Computed values

trigonal Nb₃KRb₂O₉ [#156] was studied in DFT-LDA (remark: doubtful: it includes the strain energy of another functional's geometry), where its energy of mixing from KNbO3 and RbNbO3 in the R3m structure equals 1.476 meV/atom.
trigonal Nb₃K₂RbO₉ [#156] was studied in DFT-LDA (remark: doubtful: it includes the strain energy of another functional's geometry), where its energy of mixing from KNbO3 and RbNbO3 in the R3m structure equals 1.461 meV/atom.